- Ti$_{3}$SeCl$_{7}$ (space group P3): r2SCAN+U+rVV10 electric field gradient V$_{zz}$ at Ti 6.40 ×10²¹ V/m², EFG asymmetry (Ti) 0.26, magnitude of the Ti quadrupole coupling constant 38.2 MHz, highest ν$_{NQR}$(Ti) 8.14 MHz, electric field gradient V$_{zz}$ at Se -2.64 ×10²¹ V/m², EFG asymmetry (Se) 0.00